K2NaAlP2 in Ibam, site: K / r2SCAN+U ΔSCF estimate / estimated E_CBM − E_5d for Eu²⁺ 0.89 eV
O3-NaCoO2 / HSE / calculated bandgap 4.11 eV
GaAs grown at 1000 °C with anion share 0.5, incorporating 45% GaP and 10^18.18 magnesium atoms per cm³ / HSE (33% exact exchange) defect energies in mass action / log₁₀(p/cm⁻³) 18.10 / decimal logarithm of the compensation charge density in cm⁻³ 13.77 / log₁₀ solid solubility (cm⁻³) 18.86 / supersaturation expressed as a chemical potential difference -0.347 eV
PdPtF6 in R-3 / r²SCAN / enthalpy of formation -1.52 eV/atom
CaBeF4 in Cmcm / r²SCAN / cell volume per atom 11.9 Å³/atom
ZnTe grown at 500 °C with anion share 0.5, incorporating 10% CdTe and 10^17.5 arsenic atoms per cm³ / VASP (PBEsol) (remark: an upper limit) / decimal logarithm of the compensation charge density in cm⁻³ 12
Heusler LaAu2In, (100) facet / GGA-PBE / surface energy per unit area 0.87 J m⁻²
SrCu4As2 in R-3m / r²SCAN / crystallographic density Dx 6.93 g/cc / E_compound − E_competing phases 28 meV per atom / atomisation energy per atom 3.71 eV/atom / DOS(EF) 0.21 per eV per atom
InSbO4 in P-421m, (110) facet / DD-RSH-CAM, with the vacuum from r2SCAN+rVV10 / ionization energy (IE) calculated with the DD-RSH-CAM hybrid functional 10.00 eV / electron affinity χ calculated with DD-RSH-CAM 6.07 eV
Br–Si2–Br slab under 1.5% compressive strain with hole doping of 2.0×10¹³ cm⁻² / our DFT code (LDA, charged gate) / Stark contribution to the band-gap shift -7 meV
GeAs in I4mm, (101) surface / r²SCAN / surface energy per unit area 0.34 J m⁻²
CdAl2SiSe6 in C2 / r2SCAN+rVV10 / cell volume per atom 25.3 Å³/atom